DFT results

Compound & Symmetry & Method & Result \\
\hline
monoclinic MgNi$_{4}$O$_{5}$(O$_{2}$)$_{2}$ & No. 13 & r2SCAN+U & electron effective mass for density of states calculations 2.5 m_e; conduction band effective density of states N$_{c}$ at 300 K 9.8e+19 cm⁻³; energy difference from the first conduction band to the next with the same spin 0.00 eV; absolute energy difference between the majority- and minority-spin conduction band edges 0.46 eV; m$_{h}$* 1.0 m_e; effective hole mass for density of states calculations 1.3 m_e \\
monoclinic C$_{17}$H$_{20}$ClN & No. 4 & r2SCAN+rVV10 & electron effective mass for density of states calculations 5.4 m_e; conduction band effective density of states N$_{c}$ at 300 K 3.1e+20 cm⁻³; energy of the next conduction band above the lowest one 0.00 eV; effective hole mass for density of states calculations 22 m_e; N$_{v}$ at 300 K 2.6e+21 cm⁻³; energy separation between the two highest valence bands 0.00 eV \\
monoclinic Sr$_{4}$Pd$_{4}$O$_{11}$ & No. 6 & DFT (r2SCAN) & electron effective mass for density of states calculations 4.3 m_e; conduction band effective density of states N$_{c}$ at 300 K 2.3e+20 cm⁻³; energy of the next conduction band above the lowest one 0.14 eV; m$_{h}$* 3.0 m_e; effective hole mass for density of states calculations 3.5 m_e; N$_{v}$ at 300 K 1.7e+20 cm⁻³ \\
orthorhombic Sr$_{2}$ScAlTe$_{5}$ & No. 36 & r2SCAN+rVV10 & electron effective mass for density of states calculations 0.78 m_e; conduction band effective density of states N$_{c}$ at 300 K 1.7e+19 cm⁻³; energy of the next conduction band above the lowest one 0.15 eV; m$_{h}$* 0.91 m_e; effective hole mass for density of states calculations 1.0 m_e; N$_{v}$ at 300 K 2.6e+19 cm⁻³ \\
Cm2TeS2 & P-3m1 & r2SCAN+rVV10 & electron effective mass for density of states calculations 2.2 m_e; conduction band effective density of states N$_{c}$ at 300 K 8.4e+19 cm⁻³; energy difference from the first conduction band to the next with the same spin 0.00 eV; m$_{h}$* 0.64 m_e; effective hole mass for density of states calculations 0.60 m_e; N$_{v}$ at 300 K 1.2e+19 cm⁻³ \\
CeSe4Br6 & P-1 & r2SCAN+rVV10 & electron effective mass for density of states calculations 10 m_e; conduction band effective density of states N$_{c}$ at 300 K 8.4e+20 cm⁻³; energy of the next conduction band above the lowest one 0.00 eV; m$_{h}$* 2.4 m_e; effective hole mass for density of states calculations 5.1 m_e; N$_{v}$ at 300 K 2.9e+20 cm⁻³ \\
monoclinic B$_{4}$PoO$_{8}$ & No. 15 & DFT (r2SCAN) & electron effective mass for density of states calculations 6.6 m_e; conduction band effective density of states N$_{c}$ at 300 K 4.2e+20 cm⁻³; energy of the next conduction band above the lowest one 0.00 eV; m$_{h}$* 3.3 m_e; effective hole mass for density of states calculations 4.2 m_e; N$_{v}$ at 300 K 2.1e+20 cm⁻³ \\
triclinic Na$_{3}$MgMn$_{2}$O$_{6}$ & No. 1 & r2SCAN+U & electron effective mass for density of states calculations 4.7 m_e; conduction band effective density of states N$_{c}$ at 300 K 2.5e+20 cm⁻³; energy difference from the first conduction band to the next with the same spin 0.45 eV; m$_{h}$* 15 m_e; effective hole mass for density of states calculations 11 m_e; N$_{v}$ at 300 K 8.9e+20 cm⁻³ \\
Ca7RuN6 & Pbcn & DFT (r2SCAN) & electron effective mass for density of states calculations 6.8 m_e; conduction band effective density of states N$_{c}$ at 300 K 4.4e+20 cm⁻³; energy of the next conduction band above the lowest one 0.00 eV; m$_{h}$* 1.7 m_e; effective hole mass for density of states calculations 2.9 m_e; N$_{v}$ at 300 K 1.2e+20 cm⁻³ \\
rhombohedral C$_{12}$H$_{12}$CrO$_{6}$ & No. 146 & r2SCAN+rVV10 & electron effective mass for density of states calculations 14 m_e; conduction band effective density of states N$_{c}$ at 300 K 1.4e+21 cm⁻³; energy of the next conduction band above the lowest one 0.00 eV; effective hole mass for density of states calculations 32 m_e; N$_{v}$ at 300 K 4.5e+21 cm⁻³; energy separation between the two highest valence bands 0.00 eV \\
tetragonal LaGdO$_{2}$Cl$_{2}$ & No. 99 & DFT (r2SCAN) & electron effective mass for density of states calculations 15 m_e; conduction band effective density of states N$_{c}$ at 300 K 1.5e+21 cm⁻³; energy difference from the first conduction band to the next with the same spin 0.00 eV; m$_{h}$* 2.3 m_e; effective hole mass for density of states calculations 8.3 m_e; N$_{v}$ at 300 K 6e+20 cm⁻³ \\
hexagonal K$_{4}$I$_{2}$O$_{9}$ & No. 194 & DFT (r2SCAN) & electron effective mass for density of states calculations 0.73 m_e; conduction band effective density of states N$_{c}$ at 300 K 1.6e+19 cm⁻³; energy of the next conduction band above the lowest one 0.21 eV; m$_{h}$* 6.9 m_e; effective hole mass for density of states calculations 6.0 m_e; N$_{v}$ at 300 K 3.7e+20 cm⁻³ \\
monoclinic K$_{2}$TeF$_{7}$ & No. 15 & DFT (r2SCAN) & electron effective mass for density of states calculations 9.9 m_e; conduction band effective density of states N$_{c}$ at 300 K 7.8e+20 cm⁻³; energy difference from the first conduction band to the next with the same spin 4.35 eV; m$_{h}$* 13 m_e; effective hole mass for density of states calculations 17 m_e; N$_{v}$ at 300 K 1.8e+21 cm⁻³ \\
triclinic C$_{6}$H$_{20}$N$_{2}$O$_{9}$Pt & No. 2 & r2SCAN+rVV10 & electron effective mass for density of states calculations 15 m_e; conduction band effective density of states N$_{c}$ at 300 K 1.5e+21 cm⁻³; energy of the next conduction band above the lowest one 0.01 eV; m$_{h}$* 42 m_e; effective hole mass for density of states calculations 16 m_e; N$_{v}$ at 300 K 1.6e+21 cm⁻³ \\
monoclinic BeAs$_{2}$ & No. 15 & DFT (r2SCAN) & electron effective mass for density of states calculations 1.2 m_e; conduction band effective density of states N$_{c}$ at 300 K 3.5e+19 cm⁻³; energy of the next conduction band above the lowest one 0.05 eV; m$_{h}$* 0.27 m_e; effective hole mass for density of states calculations 0.63 m_e; N$_{v}$ at 300 K 1.2e+19 cm⁻³ \\
K2Mg3F8 & C2/m & DFT (r2SCAN) & electron effective mass for density of states calculations 0.60 m_e; conduction band effective density of states N$_{c}$ at 300 K 1.2e+19 cm⁻³; energy of the next conduction band above the lowest one 3.00 eV; m$_{h}$* 17 m_e; effective hole mass for density of states calculations 26 m_e; N$_{v}$ at 300 K 3.3e+21 cm⁻³ \\
trigonal TlGeIrO$_{6}$ & No. 163 & DFT (r2SCAN) & electron effective mass for density of states calculations 4.0 m_e; conduction band effective density of states N$_{c}$ at 300 K 2e+20 cm⁻³; energy difference from the first conduction band to the next with the same spin 0.23 eV; m$_{h}$* 0.97 m_e; effective hole mass for density of states calculations 3.9 m_e; N$_{v}$ at 300 K 2e+20 cm⁻³ \\
orthorhombic Cu$_{2}$MgO$_{4}$ & No. 63 & DFT (r2SCAN) & electron effective mass for density of states calculations 2.3 m_e; conduction band effective density of states N$_{c}$ at 300 K 9e+19 cm⁻³; energy difference from the first conduction band to the next with the same spin 0.10 eV; m$_{h}$* 2.2 m_e; effective hole mass for density of states calculations 2.5 m_e; N$_{v}$ at 300 K 1e+20 cm⁻³ \\
monoclinic Pb$_{4}$VO$_{5}$(BO$_{3}$) & No. 14 & DFT (r2SCAN) & electron effective mass for density of states calculations 7.7 m_e; conduction band effective density of states N$_{c}$ at 300 K 5.3e+20 cm⁻³; energy of the next conduction band above the lowest one 0.00 eV; m$_{h}$* 3.7 m_e; effective hole mass for density of states calculations 4.9 m_e; N$_{v}$ at 300 K 2.7e+20 cm⁻³ \\
PdP2O6 & C2/c & DFT (r2SCAN) & electron effective mass for density of states calculations 5.3 m_e; conduction band effective density of states N$_{c}$ at 300 K 3.1e+20 cm⁻³; energy of the next conduction band above the lowest one 0.06 eV; m$_{h}$* 7.9 m_e; effective hole mass for density of states calculations 17 m_e; N$_{v}$ at 300 K 1.7e+21 cm⁻³ \\
monoclinic Cs$_{2}$PbNpS$_{4}$ & No. 10 & r2SCAN+rVV10 & electron effective mass for density of states calculations 11 m_e; conduction band effective density of states N$_{c}$ at 300 K 9e+20 cm⁻³; energy difference from the first conduction band to the next with the same spin 0.05 eV; m$_{h}$* 0.85 m_e; effective hole mass for density of states calculations 1.3 m_e; N$_{v}$ at 300 K 3.6e+19 cm⁻³ \\
orthorhombic RbNa$_{2}$LiF$_{4}$ & No. 63 & DFT (r2SCAN) & electron effective mass for density of states calculations 0.57 m_e; conduction band effective density of states N$_{c}$ at 300 K 1.1e+19 cm⁻³; energy of the next conduction band above the lowest one 1.09 eV; m$_{h}$* 14 m_e; effective hole mass for density of states calculations 21 m_e; N$_{v}$ at 300 K 2.4e+21 cm⁻³ \\
monoclinic Rb$_{3}$CdFe$_{2}$F$_{9}$ & No. 5 & r2SCAN+U & electron effective mass for density of states calculations 0.53 m_e; conduction band effective density of states N$_{c}$ at 300 K 9.7e+18 cm⁻³; energy difference from the first conduction band to the next with the same spin 1.06 eV; effective hole mass for density of states calculations 37 m_e; N$_{v}$ at 300 K 5.6e+21 cm⁻³; ΔE to next VB (same spin) 1.79 eV \\
rhombohedral KNaCa$_{2}$Br$_{6}$ & No. 146 & r2SCAN+rVV10 & electron effective mass for density of states calculations 0.37 m_e; conduction band effective density of states N$_{c}$ at 300 K 5.6e+18 cm⁻³; energy of the next conduction band above the lowest one 0.58 eV; m$_{h}$* 5.0 m_e; effective hole mass for density of states calculations 4.7 m_e; N$_{v}$ at 300 K 2.6e+20 cm⁻³ \\
Cs2(N3)I & P4/mbm & r2SCAN+rVV10 & electron effective mass for density of states calculations 0.67 m_e; conduction band effective density of states N$_{c}$ at 300 K 1.4e+19 cm⁻³; energy of the next conduction band above the lowest one 0.20 eV; m$_{h}$* 4.8 m_e; effective hole mass for density of states calculations 8.8 m_e; N$_{v}$ at 300 K 6.6e+20 cm⁻³ \\
orthorhombic Tl$_{3}$VO$_{4}$ & No. 44 & DFT (r2SCAN) & electron effective mass for density of states calculations 3.2 m_e; conduction band effective density of states N$_{c}$ at 300 K 1.4e+20 cm⁻³; energy of the next conduction band above the lowest one 0.28 eV; m$_{h}$* 1.0 m_e; effective hole mass for density of states calculations 1.7 m_e; N$_{v}$ at 300 K 5.6e+19 cm⁻³ \\
CsMgBr3 & P63/mmc & r2SCAN+rVV10 & electron effective mass for density of states calculations 0.31 m_e; conduction band effective density of states N$_{c}$ at 300 K 4.4e+18 cm⁻³; energy of the next conduction band above the lowest one 0.83 eV; m$_{h}$* 1.5 m_e; effective hole mass for density of states calculations 1.4 m_e; N$_{v}$ at 300 K 4.3e+19 cm⁻³ \\
KCaIrH6 & F-43m & DFT (r2SCAN) & electron effective mass for density of states calculations 1.3 m_e; conduction band effective density of states N$_{c}$ at 300 K 3.5e+19 cm⁻³; energy of the next conduction band above the lowest one 1.79 eV; energy separation between the two highest valence bands 0.00 eV \\
triclinic HgUI$_{6}$ & No. 2 & r2SCAN+rVV10 & electron effective mass for density of states calculations 13 m_e; conduction band effective density of states N$_{c}$ at 300 K 1.1e+21 cm⁻³; energy difference from the first conduction band to the next with the same spin 0.01 eV; absolute energy difference between the majority- and minority-spin conduction band edges 0.34 eV; m$_{h}$* 13 m_e; effective hole mass in the layer plane 16 m_e \\
monoclinic KVBrCl$_{6}$ & No. 5 & r2SCAN+rVV10 & electron effective mass for density of states calculations 8.3 m_e; conduction band effective density of states N$_{c}$ at 300 K 6e+20 cm⁻³; energy difference from the first conduction band to the next with the same spin 0.10 eV; absolute energy difference between the majority- and minority-spin conduction band edges 0.73 eV; m$_{h}$* 14 m_e; effective hole mass for density of states calculations 5.5 m_e \\
Li5ReO5 & C2/m & DFT (r2SCAN) & electron effective mass for density of states calculations 1.7 m_e; conduction band effective density of states N$_{c}$ at 300 K 5.5e+19 cm⁻³; energy difference from the first conduction band to the next with the same spin 0.79 eV; m$_{h}$* 3.9 m_e; effective hole mass for density of states calculations 10 m_e; N$_{v}$ at 300 K 8.4e+20 cm⁻³ \\
NaLi2CeI6 & R3 & r2SCAN+U & electron effective mass for density of states calculations 31 m_e; conduction band effective density of states N$_{c}$ at 300 K 4.3e+21 cm⁻³; energy difference from the first conduction band to the next with the same spin 0.00 eV; absolute energy difference between the majority- and minority-spin conduction band edges 0.87 eV; effective hole mass for density of states calculations 22 m_e; N$_{v}$ at 300 K 2.6e+21 cm⁻³ \\